| Compound | Space group | Case | Theory | Remark | Result |
|---|---|---|---|---|---|
| bare β-Ga2O3(010) | - | surface Ga atom (bonded to 3 O, and to O of the adsorbate; 0.4 Å below the adsorbate-free surface's top heavy atom) beside intact adsorbed HCOOH, coverage 0.73 per nm² | r2SCAN+rVV10 | the surface is metastable, as it has a lower form; at best metastable, as a reacted form is lower; a bond of the surface opens | shortest Ga–O bond length 1.77 Å; longest Ga-O bond distance 1.94 Å; r(Ga_surf–O_ads) 1.86 Å |
| thermal-mode ALD of RhAl, step 1 RhH(PF$_{3}$)$_{4}$, step 2 Al(CH$_{3}$)$_{2}$Cl, step 3 H$_{2}$, on the RhAl(110) growth surface with both Al and Rh in the terminating layer | - | doses: 10 Pa for 2 s then 100 Pa for 10 s then 100 Pa for 10 s, with 5 s purges | a mean-field microkinetic model on rev-vdW-DF2 (worse than guessing on published processes) | this model missed its lab check; growth from the precursor alone may be false; no growth of RhAl, with solid AlP favoured; that may be false, as this functional puts deposition too far uphill; not yet steady | net Al growth per cycle at 200 °C 0.049 atoms/nm² |
| W(110)/m-HfO$_{2}$(010)/W(110) MIM structure with 5.6 added oxygen atoms per nm² | - | O atom (bonded to 1 W at 1.99 Å and 2 Hf at 2.09 to 2.14 Å; 2.2 Å from the defect's centre; 2.1 Å into the monoclinic HfO2(010) from the electrode's outer plane) at an O vacancy (1.8 Å into the monoclinic HfO2(010) from the electrode's outer plane) in a stack | PBEsol ΔSCF on r2SCAN geometries | atoms' shifts narrowly missed their lab check; one small model of the interface | ΔBE (O 1s, same atom, with defect minus without) -0.59 eV; O 1s binding-energy shift excluding final-state screening, vs. the same atom with no defect -0.82 eV; ΔE$_{B}$^final(O 1s), screening term only, vs. the same atom without the defect 0.23 eV |
| c-boron nitride | - | substitutional chromium on the boron site, charge -1, spin 2, about Cs symmetry, nucleus: B with 4 N at 1.49 to 1.59 Å, 2.6 Å from the atom with the most spin, mean of 4 alike | HSE06 | in a test radical the isotropic part was over 25% off the all-electron value | A(¹¹B) principal value (smallest in magnitude) 1.29 MHz; intermediate-magnitude principal value of the ¹¹B hyperfine tensor 1.68 MHz; ¹¹B hyperfine tensor eigenvalue of largest magnitude 5.19 MHz; core-polarization contribution to the ¹¹B isotropic hyperfine coupling constant -0.09 MHz |
| boron arsenide | No. 216 | N_As substitutional defect at a 30° Shockley partial with As core, Burgers vector 1/6⟨112⟩, line along ⟨110⟩, glide plane (111), core structure: glide set, with its core atoms paired along the line, one defect per 13.5 Å of line | HSE06 on r2SCAN geometries | the same calculation in r2SCAN missed its lab check in Si | defect–dislocation binding energy for q = 0, positive for attraction 0.86 eV |
| aqueous cleavage of the Si-O bond of Si(OH)2-O in the ring Si(OH)2O(SiH2O)3 (a cluster model of SiO2) by two HF | - | microsolvated by 3 additional H2O, c(preassociated etchant) = 1 mol/L, associative path | r2SCAN-D4/SMD//B3LYP-D4 | this method missed its lab check | maximum Gibbs energy rise from the reactants or any minimum to a later transition state at 25 °C 50.4 kJ/mol; log10 of the Eyring rate constant per bond (s⁻¹) at 25 °C and 1 M preassociated etchant 4.0 |
| Si-O bond breaking by F⁻(aq) in SiO$_{2}$ modeled as a Si(OH)$_{2}$F-OSi(OH)$_{3}$ cluster | - | microsolvated by 6 extra waters, 1 mol/L etchant, associative route | ωB97M-V/C-PCM//B3LYP-D4 | this method missed its lab check; the change with temperature is unreliable | log₁₀(k$_{TST}$/s⁻¹) per bond (80 °C, [etchant] = 1 M) 4.1 |
| one Ru atom on free-standing monolayer 1T-SnS2 with one S vacancy in the upper face | - | - | r2SCAN+rVV10 | not checked against measurements; a lower state that displaces an atom of the sheet isn't counted | out-of-plane migration barrier through the layer, starting at the deepest site 2.64 eV |
| HZO | No. 7 | substitutional tungsten on the hafnium site, polar orthorhombic phase, Hf and Zr in alternate (001) planes, charge +1, spin 1/2, about C1 symmetry, nucleus: Zr with 7 O at 2.03 to 2.28 Å, 3.49 Å from the atom with the most spin | DD-PBE0 on HSE06 geometries | hardly checked against measurements for such a metal; the isotropic part lacks core polarization | Zr-91 spin-dipolar hyperfine constant A$_{dip}$ (A∥ = A$_{iso}$ + 2A_dip) -0.36 MHz |
| (111)A-oriented GaAs with a clean 2×2 surface | - | reaction Zn(CH3)2(g) → ZnCH3* + CH3* (dissociative adsorption; ZnCH3 goes to the As atom and CH3 to the Ga atom) at two bonded surface atoms (bare Ga and bare As), 1.66 nm² surface cell | RPBE//r2SCAN+rVV10 | not checked against measurements | E$_{ads}$ before reaction (negative = bound) 0.26 eV; E$_{rxn}$ (product vs. separated reactants) -0.55 eV |
| hexagonal La2O3 | P-3m1 | Mn on La's site, charge -1, spin 5/2, about C3v symmetry, nucleus: O with 5 La at 2.43 to 2.81 Å, 3.4 Å from the atom with the most spin, mean of 3 alike | PBEsol on HSE06 geometries | - | isotropic ¹⁷O HFCC -1.02 MHz; ¹⁷O anisotropic hfi parameter (A∥ − a)/2 -0.55 MHz; ¹⁷O NQCC 1.07 MHz; spin density integrated over the atom's Voronoi cell 0.015 electrons |
| single In adatom at a densely packed step edge of Ta(110) | - | - | r2SCAN+rVV10 | this method missed its lab check on barriers; the program warned about an electronic state; the slab's magnetism may be an artefact | upper-terrace diffusion barrier (hopping) 0.130 eV; step-descent barrier by hopping, from the upper step edge 0.632 eV; ES barrier for descent by hopping, E$_{saddle}$(step) − E$_{saddle}$(terrace) 0.423 eV; step-edge exchange barrier for downward transport, referenced to the adatom at the upper edge 0.697 eV; ESB for descent by exchange (descent transition state relative to terrace transition state) 0.488 eV |
| wurtzite AlN | P63mc | Sc on Al's site next to Si on Al's site, charge 0, spin 1/2, about C1 symmetry, nucleus: N with 4 Al at 1.86 to 1.90 Å, 3.58 Å from the atom with the most spin | r2SCAN on HSE06 geometries | - | ¹⁴N nuclear quadrupole coupling constant -0.13 MHz; spin density integrated over the atom's Voronoi cell 0.062 electrons |
| reaction Ni(CH2CHCH2)(Cp)* → Ni(Cp)* + CH2CHCH2* on Ni/Si-terminated NiSi(111) precovered with 1.9 (Cp) per nm² | - | surface cell area 1.54 nm² | RPBE//rev-vdW-DF2 | DFT didn't follow the whole path | reaction barrier measured from the adsorbed reactant 0.14 eV; apparent activation energy relative to the gas-phase reactant -0.07 eV |
| an extra Br atom in amorphous Ta36Si14N50 | - | mean over cells, without zero-point energy | RPBE on rescaled r2SCAN geometries | not checked against measurements; a most stable site has a host atom moved to another place, and a lower one may have been missed; the glass itself settled at a site, which makes this unsure; a learned potential made the glass | solution energy E$_{sol}$ at the lowest-energy site (per atom, referenced to Br$_{2}$ gas) 0.57 eV |
| SiO$_{2}$/GaN structure with polar interfaces | - | Ga atom (bonded to 1 O at 1.89 Å and 3 N at 1.91 to 2.00 Å; bonded to the added O; 1.3 Å into the GaN from the interface at the N face (000-1) of GaN) at an N dangling bond (backed by three Ga) with O in place of the N (charge 0; 1.0 Å into the GaN from the interface at the N face (000-1) of GaN) in a stack | r2SCAN ΔSCF on HSE06 geometries | atoms' shifts narrowly missed their lab check; one small model of the interface | ΔBE (Ga 2p, same atom, with defect minus without) 0.22 eV |